DFT results

At the r2SCAN level, Mo3S3Br [#148] shows an ε′(633 nm) of 15 and an imaginary dielectric function ε2(633 nm) of 12.
At the r2SCAN level, La12Cu5Sn [#71] shows a La 5d partial density of states at the Fermi level per eV per La atom of 1.06, a La 4f partial density of states at the Fermi level per eV per La atom of 0.098, a Cu 3d partial density of states at the Fermi level per eV per Cu atom of 0.13, a Sn 5s partial density of states at the Fermi level per eV per Sn atom of 0.020 and a Sn 5p partial density of states at the Fermi level per eV per Sn atom of 0.24.
At the r2SCAN+rVV10 level, C16H13NO2 [#2] shows an electron density-of-states effective mass of 5.3 m_0, a Nc at 300 K of 3e+20 cm⁻³, an E_CB2 − E_CB1 of 0.20 eV, a hole effective mass mh* of 6.4 m_0, a valence-band density-of-states effective mass of 5.6 m_0 and a hole effective density of states (Nv) at 300 K of 3.4e+20 cm⁻³.
According to r2SCAN, RaCm2F8 [C2/m] has an energy difference from the first conduction band to the next with the same spin of 0.00 eV, a hole effective mass mh* of 30 m_0, a valence-band density-of-states effective mass of 18 m_0, a hole effective density of states (Nv) at 300 K of 2e+21 cm⁻³ and a splitting between the top valence band and the next same-spin band of 0.00 eV.
According to r2SCAN, Pt3In2 [#194] has a Pt 5d partial density of states at the Fermi level per eV per Pt atom of 0.12, an In 5s partial density of states at the Fermi level per eV per In atom of 0.041 and an In 5p partial density of states at the Fermi level per eV per In atom of 0.092.
At the r2SCAN+rVV10 level, Fe2TiTe3 [#11] shows an avg. Bader vol. (Fe) of 13.9 Å^3, an avg. Bader vol. (Ti) of 11.1 Å^3 and an avg. Bader vol. (Te) of 35.8 Å^3.
At the r2SCAN level, MgPdZn2Ga [#63] shows an absorption cross section per particle volume (C_abs/V) for a small sphere immersed in water, 400 to 700 nm of 14 μm²/μm³ and an absorption cross section per particle volume (C_abs/V) for a small sphere immersed in water, 700 to 1350 nm of 4.2 μm²/μm³.
According to r2SCAN, MgPd2Zn [#123] has a volume per atom of 15 A^3/atom.
According to r2SCAN, BaAgGa2 [#166] has a density of states at the Fermi energy of 0.67 per eV per atom.
According to r2SCAN, BaPt(AsO4)2 [#12] has a calculated minimum vertical band gap in the presence of SOC of 2.23 eV.
According to r2SCAN+rVV10, Y5Sb3 [Pnma] has a calculated band-gap energy (incl. SOC) of 0.00 eV.
At the r2SCAN level, Cu3Pd3Se8 [R-3m] shows an absorption cross section per particle volume (C_abs/V) for a small sphere immersed in water, 400 to 700 nm of 23 μm²/μm³ and an absorption cross section per particle volume (C_abs/V) for a small sphere immersed in water, 700 to 1350 nm of 5.6 μm²/μm³.